Q: What does r2SCAN+rVV10 give for stannite Ag2CdSnS4?
A: The electron mass m* in the basal (ab) plane is 0.13 m_0 and the electron effective mass along c is 0.16 m_0.

Q: What does r2SCAN+U give for Rb2NaCrO4 (P21)?
A: The CBM effective mass is 18.00 m_0.